DFT results

compound & symmetry & case & theory & remark & highest-frequency Γ mode without LO–TO splitting [cm⁻¹] \\
\hline
tetragonal LaOBr & P4/nmm & at 1.5 GPa & HSE06 & without LO-TO splitting & 461 \\
cubic KLiO & F-43m & on the lattice of LiAgO & LDA & without LO-TO splitting & 469 \\
tetragonal Ir4RhAl5 & P4/m & - & PET-OMAD-S (machine-learned potential) & without LO-TO splitting & 383 \\
tetragonal LiPtH & P4/mmm & - & BEEF-vdW & without LO-TO splitting & 914 \\
monoclinic Mn2Fe2PdCo & P2/m & - & PBEsol & doubtful; without LO-TO splitting & 311 \\
tetragonal YRh2PtB & P4/mmm & - & AM05 & without LO-TO splitting & 603 \\
hexagonal TiRhGe & P6_3/mmc & - & PET-OMAD-S (machine-learned potential) & without LO-TO splitting & 295 \\
cubic LaYCuZn & F-43m & - & SOGGA & without LO-TO splitting & 140 \\
RuAl5 & Pmmm & - & PET-OMAD-S (machine-learned potential) & without LO-TO splitting & 428 \\
Hf2MoAu & P4/mmm & - & HSE06 & without LO-TO splitting & 206 \\
InAl3BSb5 & R3m & - & PET-OMat-S (machine-learned potential) & without LO-TO splitting & 519 \\
MgPbSeS & I41md & - & PBEsol & without LO-TO splitting & 284 \\